First-principles data

Within r²SCAN+rVV10, LiSnSb$_{2}$ (P4/mmm) is found to have a magnetic moment of 0.0 μB per atom. pyrite-type PtAs$_{2}$ was studied in DFT-r2SCAN, where its magnetic moment equals 0.0 μB per atom. Within DFT-r2SCAN, Li$_{2}$LaSbSe$_{4}$ (C2) is found to have a magnetic moment of 0.0 μB per atom. SrTl$_{2}$Ga$_{2}$ (I4/mmm) was studied in DFT-r2SCAN, where its magnetic moment equals 0.0 μB per atom. Within r²SCAN+rVV10, DyCl$_{3}$ (C2/m) (remark: 4f moments left out) is found to have a magnetic moment of 0.0 μB per atom. Li$_{5}$ZnAlSn (R3m) was studied in DFT-r2SCAN, where its magnetic moment equals 0.0 μB per atom. Within DFT-r2SCAN, LiSbO$_{3}$ (Pnma) is found to have a magnetic moment of 0.0 μB per atom. Within r²SCAN+rVV10, Ba$_{2}$NF (P$\bar{3}$m1) is found to have a magnetic moment of 0.0 μB per atom.